Computed values

| formula | case | method | remark | result |
|---|---|---|---|---|
| amorphous phase of In-Ga-Zn-O with 1:1:2 cation stoichiometry | O atom (bonded to 4 Zn; 2.79 Å from the defect) at an O vacancy holding one H (charge -1; as H on metal; the missing O was bonded to 1 In, 1 Ga and 2 Zn; nearest metals In at 1.7 Å, In at 2.1 Å, Zn at 2.2 Å, Ga at 2.7 Å and Zn at 3.2 Å) | r2SCAN | not checked against measurements; a learned potential made the glass; metals trap two of the electrons, and in HSE06 such forms are almost never as stable as charge +1; includes a lasting rearrangement of the glass; without the cell's charged background, about 0.2 eV higher per unit of positive charge; with the core hole its sign may differ | initial-state O 1s binding energy relative to the average for oxygen in the defect-free film 0.05 eV; initial-state ΔBE(O 1s) vs. the same atom without the defect -0.21 eV |
| amorphous In-Ga-Zn oxide (In:Ga:Zn = 5:1:3) | O vacancy holding one H (charge -1; with two electrons trapped on metals) | r2SCAN | not checked against measurements; a learned potential made the glass; without the cell's charged background, about 0.2 eV higher per unit of positive charge; with the core hole its sign may differ; most sites may ionize in a larger cell; most sites are probably less stable than at charge +1 | initial-state O 1s core-electron binding energy shift (ΔCEBE) from the same atoms in the defect-free host, averaged over O within 4 Å of the defect, mean of 6 sites sampled -0.12 eV; O 1s core-level shift ΔEB in the initial-state approximation, averaged over all O within 4 Å of the defect and referenced to those atoms without the defect (lowest value among 6 sites) -0.18 eV; ΔBE(O 1s) (initial state, with defect minus without for the same atoms, mean over O at r ≤ 4 Å from the defect, max over 6 sites) -0.05 eV |
| amorphous indium-gallium oxide (1:1 In:Ga) | O atom (bonded to 1 In and 2 Ga; 2.55 Å from the defect) at an O vacancy holding one H (charge -1; as H on metal; the missing O was bonded to 3 In and 1 Ga; nearest metals Ga at 1.7 Å, In at 1.8 Å, In at 2.5 Å, Ga at 3.6 Å and Ga at 3.7 Å) | r2SCAN | not checked against measurements; a learned potential made the glass; metals trap two of the electrons, and in HSE06 such forms are almost never as stable as charge +1; without the cell's charged background, about 0.2 eV higher per unit of positive charge; with the core hole its sign may differ | initial-state O 1s binding energy relative to the average for oxygen in the defect-free film -0.13 eV; initial-state ΔBE(O 1s) vs. the same atom without the defect 0.28 eV |
| amorphous phase of In-Ga-Zn-O with 3:2:1 cation stoichiometry | O atom (bonded to 3 In and 1 Ga; 3.69 Å from the defect) at interstitial H (charge -1; as H on metal; nearest metals In at 1.9 Å, In at 1.9 Å, Zn at 2.7 Å, In at 3.2 Å and In at 3.3 Å) | r2SCAN | not checked against measurements; a learned potential made the glass; usually not the lowest form at this charge; without the cell's charged background, about 0.2 eV higher per unit of positive charge; with the core hole its sign may differ | initial-state O 1s binding energy relative to the average for oxygen in the defect-free film 0.21 eV; initial-state ΔBE(O 1s) vs. the same atom without the defect -0.09 eV |
| a-InGaZnO₄ (low density, 4.75 g/cc) | O atom (bonded to 1 In, 1 Ga and 1 Zn; to 2 In and 1 Ga without the defect; 1.79 Å from the defect) at an O vacancy (charge +2; the missing O was bonded to 1 In, 1 Ga and 1 Zn; nearest metals Zn at 1.9 Å, In at 2.2 Å, Ga at 2.5 Å, Ga at 3.2 Å and Ga at 3.3 Å) | r2SCAN | not checked against measurements; a learned potential made the glass; without the cell's charged background, about 0.2 eV higher per unit of positive charge; with the core hole its sign may differ | initial-state O 1s binding energy relative to the average for oxygen in the defect-free film 0.52 eV; initial-state ΔBE(O 1s) vs. the same atom without the defect 0.95 eV |
| amorphous phase of In-Ga-Zn-O with 10:1:1 cation stoichiometry | O atom (bonded to 3 In; 2.81 Å from the defect) at interstitial H (charge -1; as a hydroxyl; nearest metals In at 2.5 Å, In at 2.6 Å, In at 2.8 Å, In at 2.8 Å and Zn at 3.4 Å) | r2SCAN | not checked against measurements; a learned potential made the glass; it may ionize in a larger cell; metals trap two of the electrons, and in HSE06 such forms are almost never as stable as charge +1; without the cell's charged background, about 0.2 eV higher per unit of positive charge; with the core hole its sign may differ | initial-state O 1s binding energy relative to the average for oxygen in the defect-free film -0.54 eV; initial-state ΔBE(O 1s) vs. the same atom without the defect -0.06 eV |
| amorphous phase of In-Ga-Zn-O with 1:1:4 cation stoichiometry | O atom (bonded to 1 Ga and 2 Zn; 3.06 Å from the defect) at an O vacancy holding one H (charge -1; as H on metal; the missing O was bonded to 4 Zn; nearest metals Zn at 1.5 Å, Zn at 1.7 Å, In at 2.1 Å, Zn at 2.7 Å and Zn at 3.3 Å) | r2SCAN | not checked against measurements; a learned potential made the glass; it may ionize in a larger cell; metals trap two of the electrons, and in HSE06 such forms are almost never as stable as charge +1; without the cell's charged background, about 0.2 eV higher per unit of positive charge; with the core hole its sign may differ | initial-state O 1s binding energy relative to the average for oxygen in the defect-free film -0.12 eV; initial-state ΔBE(O 1s) vs. the same atom without the defect 0.01 eV |
| amorphous In-Ga-Zn oxide (In:Ga:Zn = 4:2:3) | O atom (bonded to 1 In and 3 Zn; 3.94 Å from the defect) at interstitial H (charge +1; as a hydroxyl; nearest metals Zn at 2.3 Å, Zn at 2.4 Å, In at 2.7 Å, In at 2.8 Å and Ga at 2.9 Å) | r2SCAN | not checked against measurements; a learned potential made the glass; the structure isn't a minimum in HSE06; includes a lasting rearrangement of the glass; without the cell's charged background, about 0.2 eV higher per unit of positive charge; with the core hole its sign may differ | initial-state O 1s binding energy relative to the average for oxygen in the defect-free film 0.25 eV; initial-state ΔBE(O 1s) vs. the same atom without the defect -0.09 eV |
| amorphous indium-zinc oxide (1:1 In:Zn) | O atom (bonded to 4 In; 2.92 Å from the defect) at interstitial H (charge -1; as H on metal; nearest metals Zn at 1.7 Å, In at 1.8 Å, Zn at 2.5 Å, In at 2.8 Å and Zn at 3.3 Å) | r2SCAN | not checked against measurements; a learned potential made the glass; usually not the lowest form at this charge; without the cell's charged background, about 0.2 eV higher per unit of positive charge; with the core hole its sign may differ | initial-state O 1s binding energy relative to the average for oxygen in the defect-free film -0.32 eV; initial-state ΔBE(O 1s) vs. the same atom without the defect -0.07 eV |
| amorphous In-Zn oxide (In:Zn = 1:5) | O atom (bonded to 5 Zn; 3.61 Å from the defect) at interstitial H (charge -1; as a hydroxyl; nearest metals In at 2.3 Å, Zn at 2.4 Å, Zn at 2.5 Å, Zn at 2.5 Å and Zn at 2.6 Å) | r2SCAN | not checked against measurements; a learned potential made the glass; metals trap two of the electrons, and in HSE06 such forms are almost never as stable as charge +1; without the cell's charged background, about 0.2 eV higher per unit of positive charge; with the core hole its sign may differ | initial-state O 1s binding energy relative to the average for oxygen in the defect-free film 0.40 eV; initial-state ΔBE(O 1s) vs. the same atom without the defect -0.19 eV |
| amorphous phase of In-Ga-Zn-O with 1:3:2 cation stoichiometry | O atom (neighbours Ga at 1.82 Å (which has 4 O), Ga at 1.83 Å (4 O), Zn at 2.11 Å (4 O)), defect-free, melt-quenched sample 2 | r2SCAN | not checked against measurements; a learned potential made the glass | initial-state O 1s binding energy relative to the average for oxygen in the defect-free film -0.15 eV |
| amorphous In-Ga oxide (In:Ga = 1:5) | O atom (bonded to 1 In and 2 Ga; 3.21 Å from the defect) at an O vacancy (charge +2; the missing O was bonded to 1 In and 2 Ga; nearest metals Ga at 2.0 Å, In at 2.4 Å, Ga at 2.5 Å, Ga at 3.4 Å and Ga at 3.7 Å) | r2SCAN | not checked against measurements; a learned potential made the glass; the structure isn't a minimum in HSE06; includes a lasting rearrangement of the glass; without the cell's charged background, about 0.2 eV higher per unit of positive charge; with the core hole its sign may differ | initial-state O 1s binding energy relative to the average for oxygen in the defect-free film 0.79 eV; initial-state ΔBE(O 1s) vs. the same atom without the defect 0.43 eV |